* W vacancy in a stack of monoclinic HfO2(010) between W(110) electrodes, electrode termination layer at interface 1, bonded to 2 O and 8 W atoms, sheet density 9.4×10¹³/cm²: DFT-HSE06 (remark: one site in one model; a hybrid's energy for a metal is a doubtful reference; not checked against measurements) formation energy at the electrode's Fermi level (against bcc W) 0.76 eV
* substitutional H on the O site in the Ti3AlC(001)/m-HfO2(001)/Ti3AlC(001) metal–insulator–metal stack, distance to the outermost electrode plane 1.6 Å, interface 1, neighbours: 2 Hf, 1 Ti, sheet density 7.5×10¹³ cm⁻²: DFT-PBEsol (remark: one site in one model; not checked against measurements) E_form (EF = electrode Fermi level, μ referenced to molecular H2 and O2) 4.43 eV
* Al on Ta's site in a stack of monoclinic HfO2(001) between TaC(001) electrodes, in the electrode's outer plane at interface 1, at a site bonded to 5 C + 1 O, 7.5×10¹³ per cm²: DFT-PBEsol (remark: one site in one model; includes another atom's leaving its site; not checked against measurements) formation energy at the electrode's Fermi level (against fcc Al and bcc Ta) 1.90 eV
* single missing O atom in a stack of amorphous Al2O3 between two TiN(001) electrodes with 5.2 further O atoms per nm², distance to the outermost electrode plane 2.1 Å, interface 2, neighbours: 1 Al, 1 Ti, sheet density 8.6×10¹³ cm⁻²: DFT-HSE06 (remark: one site in one model; not checked against measurements) E^f at EF of the metal electrode, vs. O2 molecules 4.87 eV, energy to transfer this site's O into an inner interstitial site of the electrode (negative if energetically favourable) 6.61 eV, energy to transfer this site's O onto an already vacant N site of the electrode (negative if energetically favourable) 0.41 eV
* interstitial O in a heterostructure of monoclinic HfO2(001) between TiN(111) electrodes, interface 1, 0.9 Å from the electrode's surface plane, 6.3×10¹³ /cm²: DFT-HSE06 (remark: one site in one model; far spins add noise; not checked against measurements) E^f at EF of the metal electrode, vs. O2 molecules -5.06 eV
* C_O point defect in a-Al2O3 sandwiched by Mo(110) contacts, distance to the outermost electrode plane 7.9 Å, interface 1, in am-Al2O3, coordination 3 Al, sheet density 8.9×10¹³ cm⁻²: DFT-HSE06 (remark: one site in one model; includes another atom's leaving its site; includes a wider rearrangement of the stack; not checked against measurements) E_form at the electrode EF vs. graphite and molecular O2 7.60 eV
* an O vacancy in a stack of amorphous SiO2 between Mo(110) electrodes with 1.8 more O per nm², 3.6 Å from the electrode's outer plane at interface 1, in the amorphous SiO2, at a site bonded to 2 Si, 8.9×10¹³ per cm²: LAK (remark: one site in one model; includes a wider rearrangement of the stack; not checked against measurements) E^f at EF of the metal electrode, vs. O2 molecules 5.82 eV, energy to transfer this site's O into an inner interstitial site of the electrode (negative if energetically favourable) 4.80 eV, O transfer energy from this site to the nearer interface (negative = favourable) 1.75 eV
* interstitial O in a stack of monoclinic HfO2(001) sandwiched between TaN(001) electrodes, located in the electrode at a distance of 3.4 Å from interface #1, areal concentration 7.5×10¹³ cm⁻²: DFT-HSE06 (remark: one site in one model; includes a wider rearrangement of the stack; not checked against measurements) E^f at EF of the metal electrode, vs. O2 molecules -2.06 eV